DFT results

Crystal & Case & Method & Remark & Result \\
\hline
pair of neutral P and Kr atoms in vacuum & lowest potential curve found, separated-atom asymptote set to zero & scalar-relativistic Hartree-Fock & not checked against measurements & two-body interaction energy at 3 Å separation 0.457 eV; two-body interaction energy at 3.25 Å separation 0.229 eV; two-body interaction energy at 3.5 Å separation 0.113 eV \\
pair of neutral He and B atoms in vacuum & lowest potential curve found, separated-atom asymptote set to zero & scalar-relativistic CCSD(T) & not checked against measurements & two-body interaction energy at 1.2 Å separation 2.277 eV; two-body interaction energy at 1.3 Å separation 1.805 eV; two-body interaction energy at 1.4 Å separation 1.434 eV; two-body interaction energy at 1.5 Å separation 1.129 eV; two-body interaction energy at 1.6 Å separation 0.877 eV; two-body interaction energy at 1.8 Å separation 0.507 eV \\
pair of neutral Ca and Kr atoms in vacuum & lowest potential curve found, separated-atom asymptote set to zero & scalar-relativistic r2SCAN & not checked against measurements & two-body interaction energy at 1.2 Å separation 67.77 eV; two-body interaction energy at 1.3 Å separation 48.48 eV; two-body interaction energy at 1.4 Å separation 34.55 eV; two-body interaction energy at 1.5 Å separation 24.74 eV; two-body interaction energy at 1.6 Å separation 17.73 eV; two-body interaction energy at 1.8 Å separation 9.031 eV \\
pair of neutral Li and Co atoms in vacuum & lowest potential curve found, separated-atom asymptote set to zero & scalar-relativistic r2SCAN & not checked against measurements & two-body interaction energy at 0.07 Å separation 10047.2 eV; two-body interaction energy at 0.1 Å separation 5904.1 eV; two-body interaction energy at 0.125 Å separation 4138.8 eV; two-body interaction energy at 0.15 Å separation 3041.3 eV; two-body interaction energy at 0.2 Å separation 1771.7 eV; two-body interaction energy at 0.25 Å separation 1094.1 eV \\
pair of neutral Cl and Au atoms in vacuum & lowest potential curve found, separated-atom asymptote set to zero & scalar-relativistic LDA & not checked against measurements & two-body interaction energy at 1.3 Å separation 31.53 eV; two-body interaction energy at 1.4 Å separation 18.31 eV; two-body interaction energy at 1.5 Å separation 9.692 eV; two-body interaction energy at 1.6 Å separation 4.123 eV; two-body interaction energy at 1.8 Å separation -1.567 eV; two-body interaction energy at 2 Å separation -3.485 eV \\
pair of neutral Zr and Ta atoms in vacuum & lowest potential curve found, separated-atom asymptote set to zero & scalar-relativistic MP2 & not checked against measurements; lacks spin-orbit coupling, which matters here; less sure, as one determinant describes the pair poorly; far from CCSD(T), as second order isn't enough & two-body interaction energy at 2 Å separation -4.679 eV \\
an isolated pair of neutral Y and Ta atoms & lowest electronic state found, relative to the separate atoms & scalar-relativistic LDA & not checked against measurements; lacks spin-orbit coupling, which matters here & two-body interaction energy at 1.8 Å separation 1.116 eV; two-body interaction energy at 2 Å separation -2.228 eV; two-body interaction energy at 2.2 Å separation -3.269 eV \\
pair of neutral P and Nb atoms in vacuum & lowest potential curve found, separated-atom asymptote set to zero & scalar-relativistic r2SCAN & not checked against measurements & two-body interaction energy at 0.5 Å separation 1173.1 eV; two-body interaction energy at 0.6 Å separation 665.6 eV; two-body interaction energy at 0.7 Å separation 410.7 eV; two-body interaction energy at 0.8 Å separation 265.0 eV; two-body interaction energy at 0.9 Å separation 172.0 eV; two-body interaction energy at 1 Å separation 110.5 eV \\
an isolated pair of neutral Xe and Ir atoms & lowest electronic state found, relative to the separate atoms & scalar-relativistic MP2 & not checked against measurements & two-body interaction energy at 1 Å separation 339.4 eV; two-body interaction energy at 1.1 Å separation 217.1 eV \\
pair of neutral Cr and Hf atoms in vacuum & lowest potential curve found, separated-atom asymptote set to zero & scalar-relativistic PBE0 & not checked against measurements & two-body interaction energy at 0.3 Å separation 9571.4 eV; two-body interaction energy at 0.35 Å separation 6362.4 eV; two-body interaction energy at 0.4 Å separation 4315.1 eV; two-body interaction energy at 0.45 Å separation 2991.6 eV; two-body interaction energy at 0.5 Å separation 2129.0 eV; two-body interaction energy at 0.6 Å separation 1146.9 eV \\
pair of neutral Ca and Ir atoms in vacuum & lowest potential curve found, separated-atom asymptote set to zero & scalar-relativistic LDA & not checked against measurements; lacks spin-orbit coupling, which matters here & two-body interaction energy at 1.6 Å separation 1.461 eV; two-body interaction energy at 1.8 Å separation -2.807 eV; two-body interaction energy at 2 Å separation -3.921 eV \\
an isolated pair of neutral Be and Mg atoms & lowest electronic state found, relative to the separate atoms & scalar-relativistic PBE0 & not checked against measurements & two-body interaction energy at 0.05 Å separation 9945.3 eV; two-body interaction energy at 0.07 Å separation 6378.2 eV; two-body interaction energy at 0.1 Å separation 3826.6 eV; two-body interaction energy at 0.125 Å separation 2697.4 eV; two-body interaction energy at 0.15 Å separation 1986.4 eV; two-body interaction energy at 0.2 Å separation 1185.7 eV \\
pair of neutral Ne and Ni atoms in vacuum & lowest potential curve found, separated-atom asymptote set to zero & scalar-relativistic LDA & not checked against measurements & two-body interaction energy at 1.6 Å separation 1.135 eV; two-body interaction energy at 1.8 Å separation 0.405 eV; two-body interaction energy at 2 Å separation 0.169 eV; two-body interaction energy at 2.2 Å separation 0.020 eV; two-body interaction energy at 2.4 Å separation -0.033 eV; two-body interaction energy at 2.6 Å separation -0.050 eV \\
pair of neutral Mn and Te atoms in vacuum & lowest potential curve found, separated-atom asymptote set to zero & scalar-relativistic CCSD(T) & not checked against measurements & two-body interaction energy at 1.3 Å separation 47.60 eV; two-body interaction energy at 1.5 Å separation 20.16 eV; two-body interaction energy at 1.6 Å separation 12.57 eV; two-body interaction energy at 1.8 Å separation 3.905 eV; two-body interaction energy at 2 Å separation 0.081 eV; two-body interaction energy at 2.2 Å separation -1.394 eV \\
an isolated pair of neutral Ca and Os atoms & lowest electronic state found, relative to the separate atoms & scalar-relativistic PBE0 & not checked against measurements; lacks spin-orbit coupling, which matters here & two-body interaction energy at 1.6 Å separation 5.737 eV; two-body interaction energy at 1.8 Å separation 1.088 eV; two-body interaction energy at 2 Å separation -0.511 eV; two-body interaction energy at 2.2 Å separation -1.288 eV \\
pair of neutral Ne and Al atoms in vacuum & lowest potential curve found, separated-atom asymptote set to zero & scalar-relativistic CCSD(T) & not checked against measurements & two-body interaction energy at 0.4 Å separation 634.2 eV; two-body interaction energy at 0.45 Å separation 466.3 eV; two-body interaction energy at 0.5 Å separation 354.7 eV; two-body interaction energy at 0.6 Å separation 226.3 eV; two-body interaction energy at 0.7 Å separation 149.3 eV; two-body interaction energy at 0.8 Å separation 88.36 eV \\